First-principles data

HSE06 on r²SCAN geometries predicts that an O atom (bonded to 2 In and 1 Ga; 3.17 Å from the defect) at an O vacancy (charge 0; the missing O was bonded to 1 In, 1 Ga and 1 Zn; nearest metals Zn at 1.7 Å, In at 1.7 Å, Ga at 2.8 Å, In at 3.1 Å and Ga at 3.3 Å) in InGaZnO₄ in a low-density amorphous state at 5.24 g/cm³ (remark: such values missed their lab check; a learned potential made the glass) has a quadrupole coupling C_Q of ¹⁷O of 4.81 MHz.